Calculated properties

hydroxylated α-Al2O3(0001), with 15.3 bridging OH per nm², band of the C-C stretch of CH bonded to two C and Hf (mixed with the bend of CH bonded to two C and Hf; the 2nd highest in wavenumber of 4 such; 2 modes per cell) at the reacting site after the step O-H* + Hf(MeCp)2Me(OMe) → O-Hf(MeCp)2(OMe)* + CH4, 1.4 nm² cell by r2SCAN+rVV10 (remark: such values missed their lab check in r2SCAN+rVV10; the product may have lower forms) => intensity-weighted mean harmonic frequency 1406 1/cm, harmonic frequency ω of the deuterated analog (D for H) 1373 1/cm
gaseous PdOF⁺, triplet, cation of: fluorooxopalladium by ωB97X-D3(BJ) => harmonic frequency 1 of 4 (lowest to highest) 204 1/cm, harmonic frequency 2 of 4 (lowest to highest) 206 1/cm, harmonic frequency 3 of 4 (lowest to highest) 535 1/cm, harmonic frequency 4 of 4 (lowest to highest) 719 1/cm